Simulation summary

hydroxylated (0001) surface of α-Al<sub>2</sub>O<sub>3</sub> at a bridging OH coverage of 15.3 nm⁻², band of the skeletal bend at C bonded to three C and Ru (mixed with the C-C stretch of CH2 bonded to two C; rock of CH3 bonded to C; the higher in wavenumber of 2 such; one mode per cell) at the reacting site after the step O-H* + Ru(EtCp)2 → O-Ru(EtCp)* + EtCpH, slab model with a cell area of 1.4 nm²; r²SCAN+rVV10 (remark: the product may have lower forms); share of the assigned vibration in the band: 24 %
α-cristobalite SiO2(101) with 4.9 single silanols per nm², band of the umbrella of CH3 bonded to C (mixed with the C-C stretch of CH2 bonded to C and Ru; 4 modes per cell) at the reacting site after the step O-H* + Ru(EtCp)(dmpd) → O-Ru(dmpd)* + EtCpH (dmpd = 2,4-dimethylpentadienyl), 1.6 nm² cell; r²SCAN+rVV10 (remark: the product may have lower forms); share of the assigned vibration in the band: 50 %